DFT results

With the study of doping limits (r2SCAN, against HSE06's band edges), we obtain for K2NiF4-type TiSr2O4 a n-type doping limit below the conduction-band bottom of -1.491 eV and a p-type doping limit above the valence-band top of 0.93 eV.